{"formula": "Al1 Co4 Ga1 Nb2", "sg": "P4/nmm", "case": "superlattice with a 2 + 2 repeat", "xc": "DFT-PBEsol", "calculated bandgap [eV]": 0.00}
{"formula": "Ga1 Ir4 Pb1 Sn2", "sg": "P-6m2", "case": "superlattice with a 2 + 2 repeat", "xc": "vdW-DF-cx", "remark": "doubtful: it includes the strain energy of another functional's geometry", "formation energy from the elements [eV per atom]": 0.08}
{"formula": "quaternary Heusler MnFeCoGa", "sg": "F-43m", "case": "1 + 1 superlattice", "xc": "DFT-r2SCAN", "remark": "doubtful: two programs disagree under PBEsol", "refractive index at 589 nm": 2.959, "imaginary refractive index (589 nm)": 2.748, "imaginary refractive index (193 nm)": 1.845}
{"formula": "Fe1 Mn1 P4 W2", "sg": "P-6m2", "case": "superlattice with a 2 + 2 repeat", "xc": "DFT-r2SCAN", "magnetization M [Bohr magnetons per atom]": 0.50}
{"formula": "Eu2 Ir3 Pt1", "sg": "R-3m", "xc": "SOGGA", "magnetization M [Bohr magnetons per atom]": 2.15}
{"formula": "Ga1 O1 Ti2", "sg": "P6_3/mmc", "xc": "DFT-r2SCAN", "formation energy from the elements [eV per atom]": -1.60}
{"formula": "Ca2 In2 S5", "case": "atomically thin sheet, double layer, interlayer rotation 180°, S–S eclipsed across the interface", "xc": "HSE06+D3", "calculated bandgap [eV]": 1.86}
{"formula": "TaNbPt2Se6Te2", "sg": "P3m1", "case": "1 + 1 superlattice", "xc": "HSE06+D3(BJ)", "remark": "doubtful: it includes the strain energy of another functional's geometry", "formation energy from the elements [eV per atom]": -0.52}